DFT results

| formula | symmetry | theory | remark | result |
|---|---|---|---|---|
| tetragonal ordered Mo0.25W0.75S3 | P4 | TPSS | doubtful: it includes the strain energy of another functional's geometry | formation energy referenced to the P4/ncc phases of WS3 and MoS3 -0.057 meV per atom |
| tetragonal C1 N2 Nb3 | I4/mmm | PET-OMat-S (machine-learned potential) | - | Hill shear modulus 140.1 GPa; Young's modulus E in the Hill approximation 359.1 GPa; elastic tensor component C11 476.2 GPa; elastic tensor component C12 283.8 GPa; elastic tensor component C13 109.8 GPa; elastic tensor component C33 520.1 GPa |